(0001)-oriented β-Si₃N₄ with 6.0 NH₂ and 6.0 NH surface species per nm², band of the antisymmetric Si-N stretch of NH bonded to two Si (one mode per cell) at the reacting site after the step N-H* + MoF6 → N-MoF5* + HF, 1.5 nm² per periodic cell
functional: r²SCAN+rVV10
remark: not checked against measurements; other bonds also changed, which the equation doesn't show; the product may have lower forms; less sure, as it couples to atoms that were held
infrared band strength per cell for out-of-plane polarisation: 3.9 km/mol

(101) surface of α-cristobalite SiO₂ with 4.9 Q³ silanols/nm², band of the Si-O stretch of O bonded to Mo and Si (mixed with the Mo-O stretch of O bonded to Mo and Si; one mode per cell) at the reacting site after the step O-MoCl4* + NH3 → O-MoCl3(NH2)* + HCl (earlier: MoCl5 binds at O-H and loses Cl as HCl), 1.6 nm² per periodic cell
functional: rev-vdW-DF2
remark: not checked against measurements; the product may have lower forms
infrared band strength per cell for out-of-plane polarisation: 340 km/mol

clean Si(111)-2×2 with adatoms, band of the symmetric C-H stretch of CH3 bonded to Si (one mode per cell) at the reacting site after the step SiH3CH3(g) → SiH2CH3* + H* (at an adatom and the nearest rest atom (bare Si and bare Si)), 1.5 nm² cell
functional: DFT (PBEsol)
remark: not checked against measurements; the product may have lower forms
infrared band strength per cell for out-of-plane polarisation: 0.9 km/mol